DFT results

According to PBEsol, GeC3O8 (space group C2) has an E_f of -1.13 eV per atom.